Calculated properties

1. amorphous Al2O3 surface with OH at an areal density of 7.2 nm⁻², Hf atom (bonded to 4 O, and to 2 O of the surface) of intact adsorbed Hf(OtBu)4, areal coverage of 0.45 per square nanometer: r2SCAN on r2SCAN+rVV10 geometries (remark: one small patch, and a learned potential made the glass; the surface is metastable, as it has a lower form; partly dissociated, with a bond stretched by over 18%; a bond of the surface opens) Hf Bader charge (ground state) 2.63 e, Bader charge of Hf with the core hole (hole charge included) 2.76 e, core-hole-induced increase in the adsorbate's Bader electron count (overestimates CT) 0.18
2. amorphous ternary oxide containing gallium and zinc in a mole ratio of 1 to 1, O atom (bonded to 3 Ga and 1 Zn; 2.46 Å from the defect) at an O vacancy holding one H (charge -1; as H on metal; the missing O was bonded to 1 Ga and 3 Zn; nearest metals Zn at 1.7 Å, Zn at 1.9 Å, Ga at 2.2 Å, Zn at 2.6 Å and Ga at 3.2 Å): r²SCAN (remark: such values missed their lab check; a learned potential made the glass; metals trap two of the electrons) ¹⁷O C_Q 2.78 MHz, η_Q 0.86
3. [Hg(C6H5N3)(H2O)5]²⁺ complex in water, distorted octahedral, singlet, ligand bound by 1 ring N, protonated at ring N; ligand, in any protonation state: benzotriazole: ωB97M-V/SMD//B3LYP-D4 with no outer waters IAO-derived charge on the mercury atom 1.49 e, intrinsic atomic orbital charge on the benzotriazole ligand 0.20 e, mean IAO partial charge on the H₂O ligands 0.06 e, max q_IAO(H) 0.439 e
4. unmodified ruthenium (0001), ordered monolayer of the phosphonic acid C12H27O3P (R-PO(OH)2 → RPO3H* + ½ H2, R = dodecyl): r2SCAN+rVV10 on rev-vdW-DF2 geometries (remark: not checked against measurements; a small difference, which magnifies errors) reaction energy per additional molecule as coverage goes from 3.17 to 3.97 nm⁻² (negative if favourable) -3.7 eV, reaction energy per additional molecule as coverage goes from 3.97 to 4.54 nm⁻² (negative if favourable) -4.1 eV
5. w-AlN, nearest-neighbor Zr(Al)–Ti(Al) pair, charge +1, spin 1/2, about Cs symmetry, nucleus: N with 3 Al at 1.88 to 1.93 Å, 1 Ti at 2.05 Å and 1 Zr at 2.87 Å, 2.05 Å from the atom with the most spin: r2SCAN on HSE06 geometries ¹⁴N nuclear quadrupole coupling constant -0.57 MHz, site spin magnetisation (Voronoi-cell integration) 0.043 electrons
6. AgCl(100), reaction Ag(CO)* + CO(g) → Ag(CO)2* at a top Ag atom (originally bonded to 4 Cl), 1.81 nm² cell: RPBE//r2SCAN+rVV10 (remark: not checked against measurements; a state may be metastable; the whole slab distorted, so it may not be the real surface) ΔE of ligand uptake -0.03 eV
7. GaP (F-43m) with Sc replacing 3.12% of the Ga atoms (7.7×10²⁰ cm⁻³), regularly spaced neutral dopants, constrained to the pristine r2SCAN cell, no SO coupling: LAK on r2SCAN geometries (remark: not checked against measurements) centre of the Sc d level in the conduction band measured from the top of the valence band 2.58 eV, E_min − E_VBM for the Sc d level in the conduction band 2.16 eV, maximum energy of the Sc d band within the conduction band (VBM = 0) 3.57 eV, occupied fraction of the conduction-band scandium d level 0.0 %, degree of localisation on Sc of the Sc d level in the conduction band 49 %
8. uncovered (110) surface of TiO2 with the rutile structure, ordered monolayer of the sulfonic acid C6H6O3S (R-SO3H → RSO3* + H*, R = phenyl, H* on a surface anion): rev-vdW-DF2 (remark: not checked against measurements; sensitive to the slab's thickness; a small difference, which magnifies errors) reaction energy per additional molecule as coverage goes from 2.61 to 3.49 nm⁻² (negative if favourable) -1.3 eV